When the (110) surface of CaSc₄Pd₅ (P4/mmm, no. 123) (9.4 Å film) is calculated with HSE06, the E_vac − EF is 3.39 eV.
When a Pt-for-Ni substitution (PtNi) in ScTiIrNi (F4̄3m, no. 216) (1 in 8) is calculated with TM, the density of states within about 0.4 eV of the Fermi energy is 0.878 states/eV per atom.
We ran vdW-DF3-opt2 on a two-dimensional (2D) nanosheet of Hf₄ZrSTe₉ (Cm, no. 8) (1 layer) and found that its computed Eg is 0.00 eV.
We ran r2SCAN on the (010) surface of CrPtNi₃ (C2/m, no. 12) (3.6 Å film) and found that its surface energy per unit area is 2.58 J/m2.
We ran PBEsol on the (101̄0) surface of MgHf₂Pt₄Zn (R3̄m, no. 166) (6.5 Å film) and found that its density of states within about 0.2 eV of the Fermi energy is 0.500 states/eV per atom.
We ran r2SCAN on a neutral vacant Zr site (VZr) in Zr₂PtPdAl₂ (P6̄m2, no. 187) (36-atom cell, from the pure elements) and found that its formation energy E_f is 1.86 eV.
We ran HSE06 on a film with its surfaces parallel to the (0001) planes of Mg₃Bi₂ (about 14 Å thick, with Sb for the outermost Bi) and found that its ionization energy is 5.64 eV.
We ran rVV10 on the (100) surface of CaZrP (P4/nmm, no. 129) (10.2 Å film) and found that its computed Eg is 0.00 eV.
We ran r2SCAN on Hf₆ReW₂Pt₃ (Cmmm, no. 65) and found that its polycrystalline shear wave velocity is 2.019 km s⁻¹ and its Debye temperature ΘD from the average sound velocity is 257.8 K.
We ran r2SCAN+SOC on a neutral vacant Pb site (VPb) (site 1 of 3) in Pb₃Cd₃S₄Se₂ (Cm, no. 8) (36-atom cell, from the pure elements) (remark: doubtful: it includes the strain energy of another functional's geometry) and found that its formation energy E_f is 2.18 eV.
We ran HSE06 on Sc₄P₂SbAsO₁₆ (Immm, no. 71) and found that its average volume per atom is 10.3 Å³/atom.
When a Pd-for-Au substitution (PdAu) (next to 11 Au and 1 Ti) in TiAu₈ (I4/mmm, no. 139) (1 in 24) is calculated with HISS, the density of states within about 0.4 eV of the Fermi energy is 0.449 states/eV per atom.
We ran HSE06 on the (112̄0) surface of BaSrPtZn (R3m, no. 160) (6.7 Å film) and found that its density of states within about 0.2 eV of the Fermi energy is 0.549 states/eV per atom.
When the (001) surface of Ni₆Cu₅Al (Immm, no. 71) (5.3 Å film) is calculated with vdW-DF2, the E_vac − EF is 5.22 eV.
When NbGa₅Se₉ (P1, no. 1) (middle pair) is calculated with SCAN+rVV10 (remark: doubtful: it includes the strain energy of another functional's geometry), the defect pairing energy (negative when pairing is favourable) is -0.009 eV.
We ran optB88-vdW on a Te-for-Se substitution (TeSe) in Co₂AuSe₄ (I4₁/amd, no. 141) (1 in 16) (remark: doubtful: it includes the strain energy of another functional's geometry) and found that its substitutional energy is 0.32 eV.
When a Ga-for-Zn substitution (GaZn) (site 1 of 5) in CdZn₅SSe₅ (P3m1, no. 156) (1 in 15) is calculated with r2SCAN+rVV10 (remark: doubtful: the moment doesn't fit the electron count, so bands are partly filled on this k-mesh), the net spin magnetization integrated over the cell is 0.875 μ_B and the maximum local spin moment is 0.220 μ_B.
We ran r2SCAN on a neutral vacant Al site (VAl) (next to 8 Ru) in Ru₇CoAl₈ (Cmmm, no. 65) (32-atom cell, from the pure elements) and found that its formation energy E_f is 4.72 eV.
We ran HSE06 on the (110) surface of IrRhAl₂ (Fm3̄m, no. 225) (6.3 Å film) (remark: doubtful) and found that its density of states within about 0.2 eV of the Fermi energy is 0.353 states/eV per atom.
When a two-dimensional (2D) nanosheet of ZrSn₃S₇Se (Pm, no. 6) (2 layers) is calculated with rVV10, the ionization energy is 6.29 eV.
When neutral Al on the Co site (AlCo) (14-fold site) in FeCoAl (P3m1, no. 156) (36-atom cell, from the pure elements) is calculated with mBEEF (remark: doubtful: it includes the strain energy of another functional's geometry), the formation energy E_f is 0.08 eV.
When Cd₅Zn₂Se₇ (R3m, no. 160) is calculated with HSE06, the computed largest spacing between adjacent energy levels near the Fermi level is 1.571 eV and the computed energy gap between occupied and unoccupied states is 1.571 eV.
When Sb substituting for As (site 3 of 3) in Al7P2As5 (Imm2) (1 in 10) is calculated with PBEsol (remark: doubtful: it relaxed to a cell whose proportions differ from the given one's by over 8%), the computed largest spacing between adjacent energy levels near the Fermi level is 1.028 eV and the computed energy gap between occupied and unoccupied states is 1.028 eV.
When neutral Hf on the Ti site (HfTi) in ordered Hf₀.₅Ti₀.₅Ni₂ (F4̄3m, no. 216) (24-atom cell) is calculated with r2SCAN, the density of states within about 0.4 eV of the Fermi energy is 0.918 states/eV per atom.